Calculated properties

At the rigid-ion Morse (force field) level, tetragonal Ba2ZrSnO6 [P4/mmm] shows a C44 of 89.41 GPa, a VRH Poisson's ratio of 0.254, a speed of sound (longitudinal, polycrystalline) of 6.658 km s⁻¹, a transverse elastic wave velocity in the polycrystal of 3.824 km s⁻¹ and a Debye temperature ΘD from the average sound velocity of 519.6 K.